Simulation summary

compound & space group & functional & magnetic moment per atom [Bohr magnetons per atom] \\
\hline
RbSbS₂ & #15 & DFT-r2SCAN & 0.00 \\
thallium iron chloride (TlFeCl₃) & #15 & r2SCAN+U+rVV10 & 0.00 \\